We ran RPBE at r²SCAN's lattice on interstitial N in zinc-blende GaAs (F-43m) (charge 0, C2v symmetry) and found that its bond length N-As (at the defect, 64-site cell, one k-point) is 1.815 Å.